{"compound": "Zr4NiZn3", "space_group": "P4/mmm", "system": "Cu substituting for Zn (site 2 of 2), 1 in 12", "method": "MACE-MPA-0 (machine-learned potential)", "substitution energy E_sub [eV]": 0.4}
{"compound": "NbAu2", "space_group": "P6/mmm, no. 191", "system": "Y_Nb, sublattice concentration 1/9", "method": "r²SCAN+D3(BJ)-ATM", "remark": "doubtful: it includes the strain energy of another functional's geometry", "substitution energy E_sub [eV]": -1.9}
{"compound": "SnSb2Te4", "space_group": "R-3m, no. 166", "system": "Ga_Sn, sublattice concentration 1/4", "method": "r²SCAN-L", "remark": "doubtful: it includes the strain energy of another functional's geometry", "substitution energy E_sub [eV]": 0.3}
{"compound": "Cd2Hg3Zn2Te7", "space_group": "P1, no. 1", "system": "Au_Hg (site 3 of 3), sublattice concentration 1/6", "method": "r²SCAN", "substitution energy E_sub [eV]": 0.8}
{"compound": "Mg2Cd4Se3Te3", "space_group": "Cm, no. 8", "system": "In_Mg (next to 3 Se and 1 Te), sublattice concentration 1/6", "method": "PET-OMat-S+D3(BJ) (machine-learned potential)", "substitution energy E_sub [eV]": 1.8}
{"compound": "LaRhSi", "space_group": "P213, no. 198", "system": "Sn_Si, sublattice concentration 1/8", "method": "HSE06", "remark": "doubtful: it includes the strain energy of another functional's geometry", "substitution energy E_sub [eV]": 0.8}
{"compound": "YScIn2N4", "space_group": "P21/m, no. 11", "system": "La_Y, sublattice concentration 1/4", "method": "r²SCAN+SOC", "remark": "doubtful: it includes the strain energy of another functional's geometry", "substitution energy E_sub [eV]": 1.5}
{"compound": "PtPd4Bi", "space_group": "C2/m, no. 12", "system": "Sn_Bi, sublattice concentration 1/6", "method": "HSE06", "remark": "doubtful: it includes the strain energy of another functional's geometry", "substitution energy E_sub [eV]": -0.9}
{"compound": "Mg2Hf2Pt3", "space_group": "R3m, no. 160", "system": "Cd_Mg (13-fold site), sublattice concentration 1/8", "method": "HSE06", "remark": "doubtful: it includes the strain energy of another functional's geometry", "substitution energy E_sub [eV]": 0.8}
{"compound": "NbMo3Se4Te4", "space_group": "P3m1, no. 156", "system": "In_Mo (next to 6 Se), sublattice concentration 1/9", "method": "HSE06", "remark": "doubtful: it includes the strain energy of another functional's geometry", "substitution energy E_sub [eV]": 3.4}
{"compound": "A7 Sb", "system": "Al_Sb, sublattice concentration 1/32", "method": "MACE-MPA-0 (machine-learned potential)", "substitution energy E_sub [eV]": 0.5}
{"compound": "YAg5", "space_group": "F-43m, no. 216", "system": "In_Ag (6-fold site), sublattice concentration 1/20", "method": "r²SCAN+SOC", "remark": "doubtful: it includes the strain energy of another functional's geometry", "substitution energy E_sub [eV]": -0.4}
{"compound": "Mg3HfTi2N6", "space_group": "C2/m, no. 12", "system": "Si_N (site 2 of 2), sublattice concentration 1/18", "method": "PET-OMat-S (machine-learned potential)", "substitution energy E_sub [eV]": 6.7}
{"compound": "ZrFe3B2", "space_group": "P6/mmm, no. 191", "system": "N_B, sublattice concentration 1/12", "method": "MACE-MPA-0 (machine-learned potential)", "substitution energy E_sub [eV]": 0.9}
{"compound": "Ba2Pt5Ga4", "space_group": "Fmmm, no. 69", "system": "Zn_Ga, sublattice concentration 1/12", "method": "rev-vdW-DF2", "remark": "doubtful: it includes the strain energy of another functional's geometry", "substitution energy E_sub [eV]": 0.3}
{"compound": "Hf2MnIr", "space_group": "Fm-3m", "system": "Cu substituting for Ir, 1 in 8", "method": "rev-vdW-DF2", "remark": "doubtful: it includes the strain energy of another functional's geometry", "substitution energy E_sub [eV]": 2.0}
{"compound": "PtPd5As", "space_group": "P4/mmm", "system": "Si substituting for As, 1 in 4", "method": "SevenNet-l3i5 (machine-learned potential)", "substitution energy E_sub [eV]": -0.9}
{"compound": "Ti2WRu6Al3", "space_group": "P-3m1, no. 164", "system": "Ag_Ti, sublattice concentration 1/6", "method": "PET-OMat-S (machine-learned potential)", "substitution energy E_sub [eV]": 3.9}
{"compound": "Mg3Zn5Se4Te4", "space_group": "Pm, no. 6", "system": "I_Te (site 3 of 4), sublattice concentration 1/8", "method": "GGA-PBEsol", "substitution energy E_sub [eV]": 0.9}
{"compound": "La3Al2I2", "space_group": "P-1, no. 2", "system": "Si_Al (3-fold site), sublattice concentration 1/8", "method": "vdW-DF3-opt2", "remark": "doubtful: it includes the strain energy of another functional's geometry", "substitution energy E_sub [eV]": -0.8}
{"compound": "Sn5Ge5Si2", "space_group": "Pm, no. 6", "system": "Al_Ge (next to 2 Ge and 2 Sn), sublattice concentration 1/10", "method": "PET-OMAD-S (machine-learned potential)", "substitution energy E_sub [eV]": 0.1}
{"compound": "Mg2AuIn", "space_group": "P4/mmm, no. 123", "system": "Cu_Mg, sublattice concentration 1/16", "method": "MS-B86bl", "remark": "doubtful: it includes the strain energy of another functional's geometry", "substitution energy E_sub [eV]": 1.0}
{"compound": "Sr4HgPb2", "space_group": "R-3m, no. 166", "system": "Lu_Sr (7-fold site), sublattice concentration 1/16", "method": "r²SCAN", "substitution energy E_sub [eV]": 1.1}
{"compound": "HfNiAl5", "space_group": "P4/mmm, no. 123", "system": "Sc_Hf, sublattice concentration 1/4", "method": "r²SCAN", "substitution energy E_sub [eV]": -0.4}